DFT results

Calculations on the P(C) defect in Nb4AuSiC2 [P-6m2] (1 in 8) with DFT-r2SCAN yield a mean density of states in a window of roughly ±0.4 eV centred on EF of 0.478 states/eV per atom.
Calculations on the neutral Vac(F) defect in Na2RuF6 [P-31m] (27-atom cell) with HSE03 yield a total spin moment per cell of 7 Bohr magnetons and a largest local spin magnetic moment μ_spin of 2.017 Bohr magnetons.
With DFT-PBEsol, we obtain for the (10-10) surface of Ba3MnSb2O6 [P-3m1] (15.0 Å film) a surface energy σ of 0.61 J m⁻².
With DFT-HSE06, we obtain for CaRuB [P4/nmm] (remark: doubtful: it includes the strain energy of another functional's geometry) an E_form of -0.39 eV atom⁻¹.
With optB86b-vdW, we obtain for Ag substituting for Ru in RuNiCu [P3m1] (1 in 9) a mean density of states in a window of roughly ±0.4 eV centred on EF of 1.182 states/eV per atom.
Calculations on MgRu2Sn2 [P4/mbm] with DFT-PBEsol yield an E_form of -0.16 eV atom⁻¹.
With DFT-HSE06, we obtain for Ag substituting for Pd in BaPd2Al3 [P6/mmm] (1 in 12) an energy of substitution of 1.40 eV.
With DFT-r2SCAN, we obtain for the (100) surface of SrCuSF [P4/nmm] (9.7 Å film) a surface energy σ of 0.71 J m⁻².
With DFT-PBEsol, we obtain for the (10-10) surface of Cs2CaCdI6 [P-3m1] (14.3 Å film) a calculated minimum direct energy gap of 2.457 eV.
With DD-RSH-CAM, we obtain for the Fe(Ni) defect in Rb2NiF4 [I4/mmm] (1 in 4) a calculated energy gap between occupied and unoccupied states of 6.629 eV, a total spin moment per cell of 2 Bohr magnetons and a largest local spin magnetic moment μ_spin of 3.664 Bohr magnetons.
With DFT-HSE06, we obtain for the (10-11) surface of Li2ZrF6 [P-31m] (12.6 Å film) a calculated bandgap energy of 8.69 eV.
With DFT-PBEsol, we obtain for a (001) film of RuInO4 (about 8 Å thick (on the ordered crystal's own axes)) (remark: not the ground state) a length of lattice vector a of 4.692 angstrom, a b of 5.715 angstrom, an average nearest-neighbor distance ⟨dNN⟩ of 1.902 angstrom and a thickness d from the bottommost to the topmost atom of 6.918 angstrom.
With rev-vdW-DF2, we obtain for Mg substituting for Nb in C15 NbCr2 [Fd-3m] (1 in 8) (remark: doubtful: it includes the strain energy of another functional's geometry) an energy of substitution of 1.06 eV.
With GAM, we obtain for the (110) surface of Nb5Cu [P4/mmm] (7.0 Å film) an E_vac − EF of 4.38 eV.
With DFT-HSE06, we obtain for Si substituting for In in InPS2Se2 [P1] (1 in 6) (remark: doubtful: it includes the strain energy of another functional's geometry) an energy of substitution of 1.93 eV.
Calculations on Cu substituting for Rh (next to 12 Rh) in YRh7 [Fm-3m] (1 in 28) with optB88-vdW yield a mean density of states in a window of roughly ±0.4 eV centred on EF of 1.058 states/eV per atom.